decomposition of CH2* into CH* and H* over the Mo/Si-terminated (110) facet of MoSi2 in its tetragonal phase by r²SCAN+rVV10//rev-vdW-DF2 (remark: the same calculation in rev-vdW-DF2 missed its lab check) → activation barrier from the adsorbed reactant 0.20 eV
decomposition of chemisorbed or physisorbed C2H6 to surface-bound C2H5 and H on N/Ti-terminated TiN(100) by RPBE//rev-vdW-DF2 (remark: the reactant is unbound in this method, so this means little) → activation barrier from the adsorbed reactant 1.72 eV
CH3CN(ads) → CH2CN(ads) + H(ads) on the Mo(110) surface by optB88-vdW//rev-vdW-DF2 (remark: the same calculation in rev-vdW-DF2 missed its lab check) → activation barrier from the adsorbed reactant 1.00 eV, energy of the transition state relative to the gas-phase reactant -2.11 eV
decomposition of chemisorbed or physisorbed SiCl2 to surface-bound SiCl and Cl on Ni/Si-terminated NiSi(111) by optB88-vdW//rev-vdW-DF2 (remark: the same calculation in rev-vdW-DF2 missed its lab check) → activation barrier from the adsorbed reactant 0.46 eV, energy of the transition state relative to the gas-phase reactant -1.94 eV
MoO2(NH2)Br(ad) → MoO2(NH)Br(ad) + H(ad) on β-Mo2N(001) (Mo/N-terminated) by r²SCAN+rVV10//rev-vdW-DF2 (remark: the same calculation in rev-vdW-DF2 missed its lab check) → activation barrier from the adsorbed reactant 1.62 eV
the reaction Co(CH3NC(CH3)NCH2)* → Co* + CH3NC(CH3)NCH2* on Co/Si-terminated CoSi(100) precovered with 6.8 SiCl per nm², 1.17 nm² cell by optB88-vdW//rev-vdW-DF2 (remark: the same calculation in rev-vdW-DF2 missed its lab check on clean surfaces' barriers; the layer has a lower arrangement that the search missed; the saddle has no imaginary mode on a rigid slab; the layer rearranges into a lower form than its reference) → activation barrier from the adsorbed reactant 0.24 eV
conversion of Al(CH3CH(CH2)CH3)Cl(ad) to AlCl(ad) + CH3CH(CH2)CH3(ad) on the mixed Al/Ir termination of IrAl(110) by rev-vdW-DF2 (remark: this method missed its lab check) → activation barrier from the adsorbed reactant 0.57 eV
the reaction MeCpH* → (MeCp)* + H* on Rh(211), MeCpH: 1-methylcyclopentadiene by RPBE//rev-vdW-DF2 → activation barrier from the adsorbed reactant 0.78 eV, energy of the transition state relative to the gas-phase reactant -0.62 eV
cyclo[CH(O)CH2CH2CHCHCH2CH2CH]_ads → cyclo[C(O)CH2CH2CHCHCH2CH2CH]_ads + H_ads at the copper (111) surface by RPBE//rev-vdW-DF2 → activation barrier from the adsorbed reactant 1.13 eV
cyclo[C(CH3)CH2CH2CH2CH]_ads → cyclo[C(CH3)CH2CH2CHCH]_ads + H_ads at the iridium (111) surface by rev-vdW-DF2 (remark: this method missed its lab check) → activation barrier from the adsorbed reactant 0.44 eV, energy of the transition state relative to the gas-phase reactant -0.99 eV
surface step COOH(ads) → CO(ads) + OH(ads) on CsCl-structured RuSi(110) with mixed Ru/Si termination by r²SCAN+rVV10//rev-vdW-DF2 (remark: the same calculation in rev-vdW-DF2 missed its lab check) → activation barrier from the adsorbed reactant 0.37 eV
the reaction CH3C(CH2)NC* → CH3C(CH)NC* + H* on Ni(111) by optB88-vdW//rev-vdW-DF2 (remark: the same calculation in rev-vdW-DF2 missed its lab check) → activation barrier from the adsorbed reactant 0.58 eV
TaNCl4* dissociation into TaCl4* and N* on the N-terminated ε-TaN(10-11) surface by RPBE//rev-vdW-DF2 (remark: the barrier may be far too high, as the path may not begin at the reactant's lowest pose; only an estimate, as no saddle converged) → activation barrier from the adsorbed reactant 0.91 eV
the reaction CH3N(C)CH3* → N(CH3)2* + C* on Al/Rh-terminated RhAl(110) by RPBE//rev-vdW-DF2 → activation barrier from the adsorbed reactant 1.91 eV
decomposition of adsorbed CH3CHCHC to adsorbed CH3CCHC and adsorbed H on silicon-terminated HfSi(210) (indexed with b < c < a) by optB88-vdW//rev-vdW-DF2 (remark: the same calculation in rev-vdW-DF2 missed its lab check) → activation barrier from the adsorbed reactant 1.16 eV
the reaction CH3NH2* → CH3NH* + H* on Co/Si-terminated CoSi2(110) by optB88-vdW//rev-vdW-DF2 (remark: the same calculation in rev-vdW-DF2 missed its lab check) → activation barrier from the adsorbed reactant 1.00 eV, energy of the transition state relative to the gas-phase reactant -0.24 eV
Ir(CO)(ads) → Ir(ads) + CO(ads) on IrSi(011) (Si termination, axis order b < a < c) by RPBE//rev-vdW-DF2 → activation barrier from the adsorbed reactant 1.63 eV
conversion of cyclo[CH2CHCHCHCHCHCHCH]* to cyclo[CCH2CHCHCHCHCHCH]* + H* over PtSi(011) (Si-terminated, axes chosen so that b < a < c) by rev-vdW-DF2 (remark: this method missed its lab check) → activation barrier from the adsorbed reactant 1.10 eV
the reaction Si3H8* → SiH3SiH2* + SiH3* on Si-terminated C54-TiSi2(111) precovered with 8.8 Si per nm², 1.36 nm² cell by optB88-vdW//rev-vdW-DF2 (remark: the same calculation in rev-vdW-DF2 missed its lab check on clean surfaces' barriers) → activation barrier from the adsorbed reactant 0.99 eV, reverse activation barrier from the separately adsorbed products 1.79 eV, energy of the transition state relative to the gas-phase reactant 0.37 eV
the reaction cyclo[CH(SiI3)CHCHCHCH]* → cyclo[CH(SiI2)CHCHCHCH]* + I* on Si-terminated TiSi(210) (axes b < c < a) by r²SCAN+rVV10//rev-vdW-DF2 (remark: the same calculation in rev-vdW-DF2 missed its lab check; the saddle is mainly another motion than the bond's breaking) → activation barrier from the adsorbed reactant 0.04 eV, energy of the transition state relative to the gas-phase reactant -2.02 eV
splitting of chemisorbed CH3C(CH)N into adsorbed CH3CCH and a nitrogen adatom on Si-terminated Mo3Si(110) by rev-vdW-DF2 (remark: this method missed its lab check) → activation barrier from the adsorbed reactant 1.38 eV
the reaction CH3CH2CH2* → CH3CHCH2* + H* on Si-terminated NbSi2(10-12) by RPBE//rev-vdW-DF2 → activation barrier from the adsorbed reactant 1.71 eV
the reaction Co(CO)2(NO)* → Co(CO)(NO)* + CO* on Al/Co-terminated CoAl(110) by r²SCAN+rVV10//rev-vdW-DF2 (remark: the same calculation in rev-vdW-DF2 missed its lab check; the energy of spin polarization is rev-vdW-DF2's; the slab's lower magnetic state isn't used) → activation barrier from the adsorbed reactant 0.25 eV
the reaction Ti(C6H6)2* → Ti(C6H6)* + C6H6* on Al-terminated γ-TiAl(110) by optB88-vdW//rev-vdW-DF2 (remark: the same calculation in rev-vdW-DF2 missed its lab check; the saddle is mainly another motion than the bond's breaking) → activation barrier from the adsorbed reactant 1.06 eV, energy of the transition state relative to the gas-phase reactant 0.23 eV